DFT results

| Compound | Space group | Theory | Remark | First plasmon energy Ep (best-conducting or mean polarisation) [eV] |
|---|---|---|---|---|
| Fe5Al2B | I4/mcm | r²SCAN, for the best-conducting or the mean polarisation | above a zero of ε1 at 5.12 eV that is too damped to count | 19.93 |
| Rh5Ge3 | Pbam | r²SCAN, for the best-conducting or the mean polarisation | above a zero of ε1 at 0.53 eV that is too damped to count | 20.93 |